Calculated properties

DFT (r2SCAN) gives TaRe<sub>3</sub>Be<sub>8</sub> in #156 a N_5d(E<sub>F</sub>) of Ta in states/(eV·Ta atom) of 0.46 and a N_5d(E<sub>F</sub>) of Re in states/(eV·Re atom) of 0.52.
r²SCAN+rVV10 predicts that La3Y5Se8 in R-3m has a real part of the dielectric function at 633 nm of -3.7 and an Im(ε) at 633 nm of 3.0.
r²SCAN shifted to the HSE06 gap predicts that BaCeMoN4 in P21/m has a long-wavelength limit of the optical refractive index n<sub>∞</sub> of 2.60, an optical dielectric constant of 6.74, a refractive index n (λ = 589 nm) of 2.98, a birefringence in the long-wavelength limit of 0.317, a double refraction for 589 nm light of 0.575 and a threshold energy for direct absorption of 1 per micrometer of 2.29 eV.
DFT (r2SCAN) gives Sr<sub>3</sub>Pd<sub>4</sub>Zn<sub>4</sub> in #217 a ΔE<sub>f</sub> of -0.54 eV per atom.